DFT results

When an interstitial hydrogen atom in trigonal Ba3MgTa2O9 in #164 (in the growth that favours it most) is calculated with r2SCAN with HSE06 band edges, the defect formation energy at the valence band maximum (q = +1) is -1.59 eV and the defect formation energy at the valence band maximum (q = -1) is 6.77 eV.